r²SCAN on HSE06 geometries gives Co on B's site in BN (F-43m) (charge -1, spin 3/2, about Td symmetry, nucleus: N with 4 B at 1.54 to 1.57 Å, 3.98 Å from the atom with the most spin, mean of 12 alike) a CQ(¹⁴N) of -0.47 MHz and an atomic spin population (Voronoi partitioning) of 0.008 electrons.
r²SCAN on HSE06 geometries predicts that interstitial Au in wurtzite GaN (P63mc) (charge 0, spin 1/2, about C1 symmetry, nucleus: N with 3 Ga at 1.92 to 1.95 Å and 1 Au at 2.04 Å, 2.7 Å from the atom with the most spin) has a CQ(¹⁴N) of 1.51 MHz and an atomic spin population (Voronoi partitioning) of 0.115 electrons.
r²SCAN on HSE06 geometries gives Ir incorporated on the Al sublattice (IrAl) in wurtzite aluminum nitride (charge -2, spin 1, about C3v symmetry, nucleus: N with 3 Al at 1.82 to 1.83 Å and 1 Ir at 2.25 Å, 2.25 Å from the atom with the most spin, mean of 3 alike) a CQ(¹⁴N) of 1.29 MHz and an atomic spin population (Voronoi partitioning) of 0.094 electrons.